Computed values

[HSE06 on r²SCAN+rVV10 geometries] a free-standing (001) film of 4 cation layers cut from tetragonal (P42/nmc) HfO2, indexed on a 3.6 × 3.6 × 5.2 Å cell, with 2 H2O taken up on each face per 25 Å² cell (remark: not checked against measurements; the film left that phase as it relaxed, and what it became depends on the search; sensitive to the arrangement of H): absolute electrostatic potential energy difference between the vacuum regions on either side of the slab = 0.00 eV
[HISS] diamond cubic silicon in Fd-3m, interstitial Be atom (Be_{i}), net magnetization 0 μB (q = +2), 1 μB (q = +1) (remark: other motions may carry the capture; one vibration describes it poorly; such barriers missed their lab check, and real ones can be far lower): nonradiative electron capture barrier in the Marcus approximation, charge state +2 before capture = 1.92 eV, activation barrier for capture of a hole at charge +1, Marcus model = 0.70 eV
[ωB97M-V/SMD//B3LYP-D4] third transition state in the aqueous cleavage of the Hf-O bond of Hf(OH)3-OHf(OH)3 (a cluster model of HfO2) by HO2⁻ (keeping its O-O bond), 3 further explicit waters, etchant at 1 mol/L, a path on which the metal first binds the new group; at this point: Hf-O breaks: Wiberg bond index of the Hf–O bond to the leaving group = 0.06, central Hf atomic charge (IAO) = 1.74 e, IAO-derived partial atomic charge on the O being displaced = -0.90 e
[r²SCAN+rVV10//rev-vdW-DF2] RuO3 adsorbed on Ru(0001) with an N precoverage of 5.9 nm⁻², supercell area of 1.02 nm² (remark: the same calculation in rev-vdW-DF2 missed its lab check on clean surfaces): adsorption energy ΔE_ads (exothermic negative) = -4.06 eV, adsorption energy difference from the bare surface (positive if weaker) = 1.54 eV
[harmonic transition-state theory on RPBE//rev-vdW-DF2] the reaction Zr(N(CH3)2)4* → Zr(CH3NCH2)(N(CH3)2)3* + H* on Si-terminated ZrSi2(021) (axes c < a < b): log₁₀(k_−1/s⁻¹), reverse step, per site with θ = 1 for each reacting adsorbate, T = 300 °C = -3.9, base-10 logarithm of the reactive sticking coefficient at 300 °C = -25.8
[DLPNO-CCSD(T)/CBS//B3LYP-D4 plus ωB97M-V/SMD solvation] cleavage of the Si–C bond in SiF3-CH3, a molecular model of low-k organosilicate glass, by the F⁻ ion in water, with 2 extra explicit water molecules and 1 M etchant, via an associative route (remark: this method missed its lab check; the change with temperature is unreliable): log10 of the reaction rate per bond in 1/s from the Eyring equation at 80 °C with 1 M etchant = -7.9
[ωB97M-V//r²SCAN+rVV10] a-Si3N4 slab terminated by NH2 (4.3 nm⁻²) and NH (4.3 nm⁻²), reaction NH2* + BuSH → SBu* + NH3 (BuSH = butanethiol), surface cell area 1.16 nm² (remark: not checked against measurements; its edge-sharing tetrahedra may be unusually reactive; one patch of a glass that a learned potential made; the slab has a lower form): E(adsorbed products) − E(separated reactants) = -0.75 eV, reaction energy to the fully separated products, referenced to the separated reactants = -0.20 eV, annealed-surface reaction energy, separated reactants to separated products = -0.36 eV, reaction energy for desorption of the gaseous product = 0.55 eV
[DLPNO-CCSD(T)/CBS//B3LYP-D4 plus ωB97M-V/SMD solvation] reaction of H2O2 with Si(OH)3–OSiH3 (model compound for SiO2) in water that cleaves the Si–O linkage but not the reagent's O–O bond, with 3 extra explicit water molecules and 1 M etchant, via an associative route (remark: this method missed its lab check; the change with temperature is unreliable): log10 of the reaction rate per bond in 1/s from the Eyring equation at 80 °C with 1 M etchant = -3.2
[r2SCAN] underdense amorphous InGaZnO4 of density 5.53 g/cm³, Ga atom (bonded to 5 O; 3.67 Å from the defect) at interstitial H (charge -1; as H on metal; nearest metals In at 1.9 Å, In at 2.0 Å, Zn at 2.2 Å, Ga at 3.2 Å and Zn at 3.3 Å) (remark: not checked against measurements; a learned potential made the glass; usually not the lowest form at this charge; without the cell's charged background, about 0.2 eV higher per unit of positive charge; with the core hole its sign may differ): Ga 1s binding energy shift without final-state effects, relative to the Ga average in the defect-free film = 0.29 eV, initial-state Ga 1s core-level binding energy shift relative to the same atom in the defect-free structure = -0.16 eV
[HSE06] half-Heusler MgAuSn in F-43m (remark: not checked against measurements): SF, summed over both spins = 25.6 Å⁻², average Fermi velocity = 12.4 ×10⁵ m/s, g(EF), electronic density of states per atom at the Fermi level = 0.302 states/(eV atom)
[binary-encounter-Bethe (BEB) theory on Hartree-Fock orbitals with an ωB97M-V threshold] gaseous ZrCl(OH)3, name: chlorotrihydroxozirconium (remark: not checked against measurements; Hartree-Fock's electronic state may differ from DFT's): 100 eV total electron ionisation (EI) cross-section = 12.1 Å², 200 eV total electron ionisation (EI) cross-section = 10.1 Å², 500 eV total electron ionisation (EI) cross-section = 6.15 Å², 1000 eV total electron ionisation (EI) cross-section = 3.78 Å²
[DD-PBE0 on HSE06 geometries] low quartz (silicon dioxide), C-As pair (C_{O}–As_{Si}), charge 0, spin 1/2, about C1 symmetry, nucleus: Si with 3 O at 1.60 to 1.63 Å and 1 C at 1.85 Å, 1.85 Å from the atom with the most spin (remark: the isotropic part lacks core polarization): ²⁹Si a_iso = 54.4 MHz, A_dip(²⁹Si) (A∥ = A_iso + 2A_dip) = -2.13 MHz
[LAK on r²SCAN geometries] amorphous In-Ga-Zn-O (In:Ga:Zn = 5:1:6), Zn atom (bonded to 3 O; to 4 O without the defect; 1.53 Å from the defect) at an O vacancy (charge 0; the missing O was bonded to 1 In, 1 Ga and 1 Zn; nearest metals Zn at 1.5 Å, Ga at 1.7 Å, In at 2.7 Å, Zn at 3.2 Å and Zn at 3.4 Å) (remark: such values missed their lab check; a learned potential made the glass; it may ionize in a larger cell): zinc-67 quadrupolar coupling C_Q = 20.4 MHz
[transition-state theory on PBE0-D3(BJ) on r²SCAN+rVV10 geometries] Si4O5N2 with an amorphous structure, one HCl molecule (remark: not checked against measurements; a learned potential made the glass; for the intact gas, which may also react with the glass; uncertain by an order of magnitude or more; a real film may be far more permeable; in some cells a lower path may be missing, or the top is approximate, as no saddle converged): log10 permeability in mol/(m s Pa) at 25 °C (dilute-gas limit, median of 5 cells) = -62.1, log10 permeability in mol/(m s Pa) at 200 °C (dilute-gas limit, median of 5 cells) = -45.0, log10 permeability in mol/(m s Pa) at 400 °C (dilute-gas limit, median of 5 cells) = -36.3, log10 permeability in mol/(m s Pa) at 900 °C (dilute-gas limit, median of 5 cells) = -27.4
[r²SCAN with semicore states] amorphous Ga-Zn mixed oxide with a molar Ga-to-Zn ratio of 1:2, O atom (bonded to 4 Zn at 1.94 to 2.00 Å) (the higher in coupling of 2 such), pristine, quenched model 2 (remark: such values missed their lab check; a learned potential made the glass): NQCC C_Q for ¹⁷O = 1.88 MHz
[scalar-relativistic CCSD(T)] isolated O⁰–Mn⁰ atom pair, lowest state found, head-on (180° c.m. scattering), c.m. energies (remark: not checked against measurements): distance of closest approach at 1 eV = 1.281 Å, distance of closest approach at 3 eV = 1.232 Å, distance of closest approach at 10 eV = 1.108 Å, distance of closest approach at 30 eV = 0.934 Å, distance of closest approach at 100 eV = 0.723 Å, distance of closest approach at 300 eV = 0.551 Å
[LAK on r²SCAN geometries] glassy In2O3, O atom (bonded to 3 In; 3.82 Å from the defect) at an O vacancy holding one H (charge +1; as H on metal; the missing O was bonded to 3 In; nearest metals In at 1.9 Å, In at 2.3 Å, In at 2.4 Å, In at 3.4 Å and In at 4.0 Å) (remark: such values missed their lab check; a learned potential made the glass): NQCC C_Q for ¹⁷O = 3.40 MHz
[HSE06-D3(BJ)//r²SCAN+rVV10] Si0.5Ge0.5(100) 2×1 with a single F bonded to each dimer atom, etch step F(g) → F (on the site's own Si), with the surface's Ge-Si (the named bond) parted (the first reaction of F• near the Si-Ge dimer bond of (*Ge)2(*GeF)SiF), four-coordinate silicon site, initial bond distances 1.59 Å to fluorine and 2.38, 2.39 and 2.46 Å to germanium, 1.22 nm² cell (remark: this method missed its lab check on barriers; a barrierless path may exist; a lower path may exist; another bond may react more easily; its electronic state is in doubt; one random arrangement of the alloy; semilocal DFT tends to lower or remove radicals' barriers; the etchant has already bound at the start; the saddle may be that of another motion): activation barrier from the start of the path = 0.45 eV, transition-state energy relative to the separated reactants = -2.10 eV
[HSE06] zincblende silicon carbide, interstitial H atom (H_{i}), 3C polytype, charge 0, spin 1/2, about Cs symmetry, nucleus: C with 4 Si at 1.89 Å, 6.11 Å from the atom with the most spin, mean of 3 alike (remark: this charge is never the stable one; the cell is far too small for this state): ¹³C hyperfine tensor eigenvalue with the smallest absolute value = 12.5 MHz, ¹³C hyperfine principal value A2 (intermediate in magnitude) = 12.5 MHz, largest-magnitude principal value of the ¹³C hyperfine tensor = 12.6 MHz, core polarisation term of the ¹³C isotropic HFCC = 0.41 MHz
[ωB97M-V/C-PCM//B3LYP-D4] aqueous cleavage of the Zn-O bond of Zn(OH)(H2O)2-OZn(OH)(H2O)2 (a cluster model of an oxide of In, Ga, Zn or Sn, such as IGZO or ITO) by HF2⁻ with NH4⁺, 3 extra explicit H2O, [preassociated etchant] = 1 M, via initial coordination of the entering group to the metal (remark: this method missed its lab check; the metal has fewer neighbors than in many solids, so may react far more easily than its film; the metal may hold too few waters; ωB97M-V's barriers on metals are below measured ones; forms with a further bridge, which can be much lower, were left out): Δ‡G at 25 °C (greatest increase from the reactants or any preceding local minimum, counting those off the path) = 45.7 kJ/mol, log10 of the pseudo-first-order Eyring rate constant per bond in s⁻¹ at 25 °C and 1 mol/L preassociated etchant = 4.8
[r²SCAN-D4//ωB97X-D3(BJ)] gas-phase dissociative electron attachment e⁻ + GeMe2(SiH3) → GeMe2 + SiH3⁻ (remark: not checked against measurements; a structure keeps a stray imaginary mode): thermochemical onset at 0 K = 0.72 eV
[r2SCAN] Ti at the coincidence interface of Cu(111) with Ta-terminated WC-type TaN(0001), one solute atom per 0.66 nm², matched at 4:3 surface cells, rotated by 30°, TaN strained by -0.6% and -0.6% (remark: this method missed its lab check; an idealized interface, with no sites tried inside the TaN; the host has moments that may be an artifact; the conductor would break within itself first): Rice-Wang change in cleavage work per impurity atom (negative when embrittling), impurity left on the TaN side of the cleaved interface = -0.03 eV, ΔW_sep (solute on the TaN fracture surface) = -0.01 J/m²
[r²SCAN+rVV10 on rescaled rev-vdW-DF2 geometries] Pt_Ti in TiSi2(111) (C54 phase, Si-terminated, site depth 4.7 Å), unit cell with a < b < c (remark: the same calculation in rev-vdW-DF2 missed its lab check on pure metals; the clean surface is partly reconstructed): energy to replace one titanium atom with platinum using the elemental solids as reservoirs = 1.55 eV
[HSE06] near-interface Si dangling bond with three N back-bonds at Si3N4 on both polar faces of Al0.25Ga0.75N, 5.1 Å into the amorphous Si3N4 from interface 2, the N face, (000-1), of Al0.25Ga0.75N against Si3N4, total charge 0, reaction: Si• + HF → Si-F + H (remark: one path at one site in one model; not checked against measurements): relative energy of the final state (zero: separated neutral dangling bond and HF gas molecule) = -0.33 eV, asymptotic reaction energy (separated reactants to separated products) = -0.54 eV
[LAK + Boltzmann transport with a constant mean free path] RbCu4Se3 in P4/mmm, r2SCAN structure (remark: the same calculation in r2SCAN missed its lab check; so anisotropic that a polycrystal's value can lie far from the mean): apparent carrier concentration from the magnitude of the mean Hall coefficient at 295 K = 0.544 ×10²² cm⁻³, ratio of Hall mobility to mean free path (in nm) at 295 K = 3.44 cm² V⁻¹ s⁻¹
[a mean-field microkinetic model on r²SCAN+rVV10//rev-vdW-DF2 (worse than guessing on published processes)] CoSi2-on-CoSi2(111) thermal ALD (Si-terminated starting surface, Co(CH2CHCH2)(CO)3 pulse then SiH3CH3 pulse), doses: 10 Pa for 2 s then 100 Pa for 10 s, with 5 s purges (remark: this model missed its lab check; growth from the precursor alone may be false; the model has no sink for the precursor's carbon, so any that stays limits growth; unlimited, CVD-like growth from an endless supply of gas, with solid C favoured): net number of Co atoms deposited per unit area per cycle at 400 °C = 7.2 atoms/nm², net number of Si atoms deposited per unit area per cycle at 400 °C = 14 atoms/nm²
[r²SCAN+rVV10] La–Ge co-doped polar o-phase ZrO2 (Pca2_1) with La on 6.25% and Ge on 3.12% of cation sites, compensated by vacancies on 1.56% of O sites, unstressed, disorder represented by a single Zr29La2GeO63 quasirandom cell: Born effective charge Z* of La (average) = 4.33 e, Born effective charge Z* of Zr (average) = 5.35 e, Born effective charge Z* of Ge (average) = 3.93 e, Born effective charge Z* of O (average) = -2.66 e
[r²SCAN+rVV10//rev-vdW-DF2] solid Ti(C5H5)2(CH3Se)2 (CH3Se has SMILES C[Se-]), molecular lattice, space group P41212, primitive-cell Z = 4 (remark: the same calculation in rev-vdW-DF2 missed its lab check on differences between like compounds; melting and decomposition are ignored): vapour pressure at 25 °C expressed as log₁₀(p/Pa) = -5.9, vapour pressure at 150 °C expressed as log₁₀(p/Pa) = 0.5, vapour pressure at 200 °C expressed as log₁₀(p/Pa) = 2.0, vapour pressure at 250 °C expressed as log₁₀(p/Pa) = 3.3, T_sub(P_vap = 1 Torr) = 476 K
[HSE06] an O vacancy with added F near the interface of amorphous SiO2 on amorphous InGaZnO4, 0.3 Å into the amorphous SiO2 from interface 1 (remark: one site in one model; a nearby site is lower; a lower state of another sort isn't counted; not checked against measurements): F binding energy with EF at the valence band edge of a-InGaZnO4 (free-atom reference, positive = bound) = 3.52 eV, binding energy of F relative to a free F atom (positive if bound), Fermi level at midgap of amorphous InGaZnO4 = 4.84 eV, energy gain on capture of a free F atom (positive if bound), Fermi level at the a-InGaZnO4 conduction band minimum = 6.15 eV
[r²SCAN+rVV10] polar orthorhombic (Pca21) ZrO2 with Ge on 9.38% of the cation sites, stress-free, one quasi-random Zr29Ge3O64 cell, lowest unconstrained path found for polarization reversal in 32 formula units (remark: not checked against measurements; the polar phase is strongly distorted; the path passes a structure below both polar states): polarization reversal barrier = 0.9 meV per formula unit
[r²SCAN ΔSCF on r²SCAN+rVV10 geometries] clean NiSi(010) (Pnma setting, b the shortest axis), O atom (bonded to C, and to Si of the surface) of intact adsorbed COS, surface concentration Γ = 0.89 nm⁻² (remark: its lab check passed, but had no case like this; the thin slab distorts; the surface is metastable, as it has a lower form): O 1s XPS peak position on a Fermi-referenced binding-energy scale calibrated with one measured line = 531.81 eV
[HSE06 (partly with r²SCAN force constants) + T-matrix and Boltzmann transport] wurtzite aluminum nitride, K-for-Al substitution (K_{Al}), -2 charge state, 1 × 10²⁰ defects per cm³, excluding phonon scattering by free carriers (remark: the same calculation in r2SCAN missed its lab check on dopants that give free carriers; the defect's scattering is probably a little low): avg. phonon-defect scattering rate (ΔIFC only, f = 2 THz) = 1.8 ns⁻¹, avg. phonon-defect scattering rate (ΔIFC only, f = 3 THz) = 17 ns⁻¹, avg. phonon-defect scattering rate (ΔIFC only, f = 4 THz) = 230 ns⁻¹, avg. phonon-defect scattering rate (ΔIFC only, f = 6 THz) = 160 ns⁻¹, avg. phonon-defect scattering rate (ΔIFC only, f = 8 THz) = 120 ns⁻¹, avg. phonon-defect scattering rate (ΔIFC only, f = 12 THz) = 110 ns⁻¹